crystal	space group	measured	theory	formation energy per atom [eV per atom]
Y2CuP2O	C2/m	-	r2SCAN meta-GGA	-1.92
C10H28Cl2N2O2S2	P-1	-	r2SCAN+rVV10	-0.34
calcium indium phosphide (CaInP)	P4/nmm, tetragonal	-	r2SCAN+rVV10	-0.88
Nb-Mn-Ni compound NbMn4Ni15	P4/mmm, tetragonal	-	r2SCAN meta-GGA	-0.21
Ba-Tl compound BaTl4	C2/m, monoclinic	-	r2SCAN meta-GGA	-0.32
potassium thallium mercury chloride (KTlHgCl4)	P21/m, monoclinic	-	r2SCAN+rVV10	-1.34
Ag-Zn compound Ag2Zn	C2/c, monoclinic	-	r2SCAN meta-GGA	-0.02
Mn-Fe-Zn compound MnFe2Zn	P4/mmm, tetragonal	-	r2SCAN meta-GGA	0.07
α-N3U2	-	formation enthalpy -169 kcal/mol (298 K)	r2SCAN meta-GGA	-1.67
Pb5(PO4)3F	P63/m	-	r2SCAN meta-GGA	-2.12
sodium protactinium plutonium sulfide (NaPaPuS4)	Imma, orthorhombic	-	r2SCAN+rVV10	-1.85
sodium zinc indium chloride (Na3ZnIn3Cl8)	R-3m, rhombohedral	-	r2SCAN+rVV10	-1.49
calcium manganese zinc hydride (CaMnZnH6)	P63/mmc, hexagonal	-	r2SCAN meta-GGA	-0.21
manganese neptunium iodide (MnNp2I8)	C2/m, monoclinic	-	r2SCAN+U+rVV10	-1.25
lithium thallium technetium fluoride (LiTlTcF6)	P-31c, trigonal	-	r2SCAN meta-GGA	-2.56
BBa2BrN2	R-3m, rhombohedral	-	r2SCAN+rVV10	-1.61
magnesium sulfide (MgS)	P63/m, hexagonal	MgS (Fm-3m): formation enthalpy -346 kJ/mol (298.15 K)	r2SCAN+rVV10	-1.55
Pu2I3F	C2/m	-	r2SCAN+rVV10	-1.92
barium gold aluminum silicide (BaAu4Al8Si)	I4/mmm, tetragonal	-	r2SCAN meta-GGA	-0.52
NbOBr2	C2	-	r2SCAN+rVV10	-1.78
lead cadmium nickel fluoride (PbCdNiF6)	P-31c, trigonal	-	r2SCAN+U	-2.42
copper chromium sulfide (CuCrS2)	P3m1, trigonal	-	r2SCAN meta-GGA	-0.74
O8Se2Zr	Pnma, orthorhombic	-	r2SCAN meta-GGA	-1.44
C12H17N4O6P	Pmn21, orthorhombic	-	r2SCAN+rVV10	-0.47
AsBr5Cl6	P-1, triclinic	-	r2SCAN+rVV10	-0.33
holmium thulium silver telluride (HoTmAg2Te4)	Cmm2, orthorhombic	-	r2SCAN+rVV10	-1.06
thallium lead zinc fluoride (Tl3PbZn2F9)	P-3m1, trigonal	-	r2SCAN meta-GGA	-2.31
Y-Sc-Pd-Cu compound YScPdCu	Amm2, orthorhombic	-	r2SCAN meta-GGA	-0.55
ruthenium aluminum phosphide (Ru2AlP)	Cmcm, orthorhombic	-	r2SCAN meta-GGA	-0.67
Al6Ge8OSr13	C2/m, monoclinic	-	r2SCAN meta-GGA	-0.79
C12H12N8NiO	P-1, triclinic	-	r2SCAN+rVV10	0.01
Hf-Fe-Ni compound Hf3FeNi12	P4/mmm, tetragonal	-	r2SCAN meta-GGA	-0.37